Calculated properties

Crystal, Space group, System, Method, Remark, Result
clean C54-TiSi2(001) slab, -, "C atom (bonded to 3 H and C; one of 6 alike) of intact adsorbed Ti(OiPr)4, θ = 0.64 nm⁻²", PBEsol ΔSCF on r2SCAN+rVV10 geometries, "its lab check passed, but had no case like this; the thin slab distorts; the surface is metastable, as it has a lower form; the hole is probably overscreened in this small cell; a charge-transfer final state, so the main line may lie higher", "core-level C 1s binding energy (from the Fermi level, calibrated to one measured line) 285.29 eV"
the reaction Co(CH2CHCH2)(CO)3* → Co(CH2CHCH)(CO)3* + H* on Co/Si-terminated CoSi(100) precovered with 15.4 H per nm², -, 1.56 nm² cell, harmonic transition-state theory on r2SCAN+rVV10//rev-vdW-DF2, "the same calculation in rev-vdW-DF2 missed its lab check on clean surfaces' barriers; an adsorbed state may be short-lived; the slab's lower magnetic state isn't used; may be too fast, as any rise to the separated fragments isn't counted", log10 of the forward rate constant in s⁻¹ (200 °C) 7.0; log10 of the forward rate constant in s⁻¹ (300 °C) 8.1; log10 of the forward rate constant in s⁻¹ (400 °C) 8.9
gas-phase dissociative ionization e⁻ + Co(MeCp)H → Co(MeCp) + H⁺ + 2 e⁻, -, -, CCSD(T)//ωB97X-D3(BJ), not checked against measurements, thermochemical threshold energy at 0 K 16.59 eV
Al diffusion along the coincidence interface of Ru(0001) with Si-terminated 3C-SiC(111), -, "lattices matched 4:3 by surface cells, in-plane rotation 30°, SiC lattice strained to fit by 1.4% and 1.4%", GGA-PBEsol, "the same calculation in r2SCAN missed its lab check; an idealized interface; metastable, as the host can rebuild around the defect", energy of the Al interstitial or interstitialcy above the most stable state of Al there 3.17 eV
"Hf0.5Zr0.5O2:(Al,H) in the polar Pca2₁ phase, 3.12% cation-site Al and 1.56% anion-site H", -, "zero stress, one Zr16Hf15AlO63H SQS supercell, best unconstrained minimum-energy path found for switching 32 f.u.", GGA-PBEsol, not checked against measurements, switching barrier 46.8 meV per formula unit
"HfSSe on SnS2 with the S plane at the interface (S-Hf-Se upward), AbC AbC stacking", -, "sites labeled bottom to top, uppercase for anions and lowercase for cations, strained to the same lattice parameter", r2SCAN+rVV10, not checked against measurements, valence band maximum relative to the vacuum above (at Γ) -6.118 eV; share of the valence band maximum on layer 1 from the bottom 0.00 %; share of the valence band maximum on layer 2 from the bottom 100 %; conduction band minimum relative to the vacuum above (at M) -5.250 eV; share of the conduction band minimum on layer 1 from the bottom 71 %; share of the conduction band minimum on layer 2 from the bottom 29 %
a-SiO_x with x = 1.5 (simulation cell: Si44O66), -, "one triplet O2 molecule, at one cell's bottleneck, in a ring of 6 Si and 6 O atoms, centred 1.99 Å from the nearest atom of the undisturbed glass, closest contact O to O 2.37 Å, at the transition state", r2SCAN+rVV10, the glass is a bond-switching model; the search can miss sites where the gas takes an electron or reacts, Bader charge of the molecule -0.09 e; share of the free molecule's spin that stays on it 0.95; bond length in the molecule 1.232 Å; largest displacement of an atom of the glass 0.42 Å; strain energy of the glass 0.40 eV
Zn(C2H4)(C2H5)···NH3 product complex formed by gas-phase abstraction from Zn(C2H5)2 by NH2, -, multiplicity = 2, PBE0-D3(BJ)//ωB97X-D3(BJ), not checked against measurements, enthalpy at 298 K relative to the separated reactants -102.2 kJ/mol
C, Fd-3m, "S on C's site next to S on C's site, in its lowest form at each charge", HSE, -, transition level above the valence band top at a hydrostatic volume change of -1.5% (+2/+1) 2.708 eV; transition level above the valence band top at a hydrostatic volume change of +1.5% (+2/+1) 2.896 eV; transition level above the valence band top at -2% biaxial strain in the (001) plane in the most favourable orientation (+2/+1) 2.231 eV; transition level above the valence band top at +2% biaxial strain in the (001) plane in the most favourable orientation (+2/+1) 2.443 eV; transition level above the valence band top at -1% strain under uniaxial stress along [110] in the most favourable orientation (+2/+1) 2.612 eV; transition level above the valence band top at +1% strain under uniaxial stress along [110] in the most favourable orientation (+2/+1) 2.550 eV
"hydroxylated hexagonal La2O3(0001), with 10.0 OH per nm²", -, "O atom (in CHO2; bonded to C, and to La of the surface; accepting 3 H bonds from O) of reacted HCOOH (split into CHO2 (on La) and H (on O)), coverage 0.83 per nm²", r2SCAN ΔSCF on r2SCAN+rVV10 geometries, "its lab check passed, but had no case like this; one of several forms of this termination; the surface is metastable, as it has a lower form; the substrate's O line converged slowly; other products may be lower; a little less sure, as it converged slowly", core-level O 1s binding-energy shift (relative to the substrate's own line) 3.09 eV; final-state (screening) part of the O 1s shift (relative to the substrate's own line) 1.59 eV
solid Cr(C16H22Si2) (C16H22Si2 has SMILES C[Si](C)(c1ccccc1)[Si](C)(C)c1ccccc1), -, "molecular crystal, orthorhombic, sp. gr. Pnma, 4 f.u. per unit cell", rev-vdW-DF2, "this method missed its lab check on differences between like compounds; melting and decomposition are ignored; this method overstates metal-organics' vapor pressures, on average over tenfold; a very soft mode may overstate the entropy and pressure; this functional's sublimation energies depend on the pseudopotentials", log10 of the vapor pressure in Pa (25 °C) -3.7; log10 of the vapor pressure in Pa (100 °C) 0.4; log10 of the vapor pressure in Pa (150 °C) 2.3; log10 of the vapor pressure in Pa (200 °C) 3.8; sublimation temperature at a vapor pressure of 1 Torr 417 K
(0001)-oriented α-Al2O3 with a bare surface, -, "band of the Al-O stretch of O bonded to three Al and Hf (mixed with the Hf-O stretch of O bonded to Al and Hf; symmetric Hf-O stretch of O bonded to three Al and Hf; one mode per cell) at the reacting site after the step HfCl3* → HfCl2* + Cl* (earlier: HfCl4 dissociates at its bond to Cl), simulation cell of 1.4 nm²", r2SCAN+rVV10, "other bonds also changed, which the equation doesn't show; the product may have lower forms", mean length of the stretching bonds 1.853 Å; Cartesian force constant between the bond's two atoms (along the bond) 6.9 eV/Å²; share of the named motion in the band 33 %
single N atom inserted into amorphous W2C, -, "in one cell, at the highest saddle of the easiest endless path, with nearby atoms C 1.84, W 2.05, W 2.07, W 2.11, W 2.13, W 2.59 Å away", r²SCAN, a learned potential made the glass, imaginary vibrational frequency of N in the fixed host (lowest of three modes) 342 cm⁻¹; vibrational frequency of N in the fixed host (middle of three modes) 574 cm⁻¹; vibrational frequency of N in the fixed host (highest of three modes) 619 cm⁻¹
one Sc atom on free-standing monolayer 1T-TiS2 with one S vacancy in the upper face, -, -, r2SCAN+rVV10, this method missed its lab check, energy relative to the free atom (at the transition state for passing through) -3.92 eV; energy relative to bulk Sc (at the transition state for passing through) 0.27 eV; energy relative to an adatom on the pristine sheet (at the transition state for passing through) 2.25 eV
HfZrO4, Pc, "C on O's site next to Y on Zr's site, an ordered alloy, in its lowest form at each charge", HSE, not checked against measurements, "change in formation energy at a hydrostatic volume change of -1.5% (charge -1, Fermi level at the valence band top) 210 meV; change in formation energy at a hydrostatic volume change of +1.5% (charge -1, Fermi level at the valence band top) -195 meV; change in formation energy at -2% biaxial strain in the (001) plane (charge -1, Fermi level at the valence band top) 163 meV; change in formation energy at +2% biaxial strain in the (001) plane (charge -1, Fermi level at the valence band top) -126 meV; change in formation energy at -1% strain under uniaxial stress along [100] (charge -1, Fermi level at the valence band top) 59 meV; change in formation energy at +1% strain under uniaxial stress along [100] (charge -1, Fermi level at the valence band top) -53 meV"
the second transition state in the aqueous oxidation of the Si-Si bond of Si(OH)3-SiH2SiH3 (a cluster model of silicon) by H2O2, -, "3 further explicit waters, etchant at 1 mol/L, multistep oxidation; at this point: Si-O forms, Si-Si breaks, O-O breaks and H transfer", ωB97M-V/SMD//B3LYP-D4, -, Si-Si Wiberg bond order (bond to the leaving group) 0.60; intrinsic atomic orbital charge on the central Si 1.64 e; intrinsic atomic orbital charge on the leaving Si 0.15 e
transition state for the gas-phase ligand-exchange reaction BCl(CH3)2 + Al(CH3)3 → B(CH3)3 + Al(CH3)2Cl, -, singlet reaction channel, ωB97X-D3(BJ), -, B-Cl distance (breaking bond) 1.87 Å; B-Cl Mayer bond order (breaking bond) 0.94; Al-C distance (breaking bond) 2.00 Å; Al-C Mayer bond order (breaking bond) 0.89; B-C distance (forming bond) 2.49 Å; B-C Mayer bond order (forming bond) 0.20
the aqueous cleavage of the Si-Si bond of SiH2(OH)-SiH(SiH3)2 (a cluster model of silicon) by HF2⁻, -, "3 further explicit waters, etchant at 1 mol/L, associative path", ωB97M-V/SMD//B3LYP-D4, this method missed its lab check, electronic energy of the second intermediate relative to the separated reactants (with the bond broken and a new group on the center) -35.5 kJ/mol
substitutional fluorine impurity (F_O) in an amorphous oxide of Ga and Zn in the atomic ratio 2:1, -, "O site, pre-defect bonds 1.82/1.95 Å to Ga and 1.98 Å to Zn, EF = EC, vs. ½F2 and ½O2", r²SCAN, a learned potential made the glass; not checked against measurements; one site in one model, formation energy (charge +1) -0.42 eV
monoclinic Ga2O3, -, "nearest-neighbor Ti_{Ga}–Al_{Ga} pair, charge 0, spin 1/2, on the Ga site with 6 O at a mean 2.00 Å and the Ga site with 6 O at a mean 2.00 Å, about C1 symmetry, nucleus: Ga with 4 O at 1.83 to 1.86 Å, 3.46 Å from the atom with the most spin", PBEsol on HSE06 geometries, "rough, as it's sensitive to the k-mesh; the isotropic part lacks core polarization", isotropic ⁶⁹Ga hyperfine coupling a 3.62 MHz; axial ⁶⁹Ga hyperfine coupling b (A∥ = a + 2b) 0.35 MHz
oxidative attack of aqueous HO2⁻ on the Si–Ge bond of the SiH2(GeH3)–GeH3 cluster model of SiGe, -, "reactants plus 2 explicit H2O, etchant conc. 1 M, multistep oxidative route", LC-ωPBE-D3(BJ)/SMD//B3LYP-D4, this method missed its lab check; ωB97M-V's barriers for Ge and SiGe are far above those from measured etch rates, "Gibbs energy barrier at 25 °C (largest rise from the reactants or any minimum reached first) 79.0 kJ/mol; log10 of the Eyring rate per bond in s⁻¹ (25 °C, 1 mol/L of etchant) -1.0"
amorphous In-Zn oxide (In:Zn = 1:3), -, "O atom (bonded to 4 Zn; 2.48 Å from the defect) at two interstitial H from a split H2 (charge 0; as one H on metal and a hydroxyl; the metals nearest to either H are Zn at 1.6 Å, Zn at 2.3 Å, Zn at 2.4 Å, Zn at 2.4 Å and Zn at 2.6 Å)", HSE06 on r2SCAN geometries, such values missed their lab check; a learned potential made the glass, quadrupole coupling C_Q of ¹⁷O -1.10 MHz
Al3Ni2, P-3m1, "point defect N_{i}, a further low-energy position, N adjacent to 4 Al and 1 Ni, 1.58 Å off the closest undisplaced Ni site", r²SCAN, -, Bader charge of N -2.24 e; Bader volume of N 14.0 Å³
electron-impact ion-pair formation from gas-phase MnH(CO)4 producing MnH(CO)3⁻ and CO⁺, -, -, CCSD(T)//ωB97X-D3(BJ), not checked against measurements; some of this molecule's thresholds have a large triples correction, thermochemical threshold energy at 0 K 14.16 eV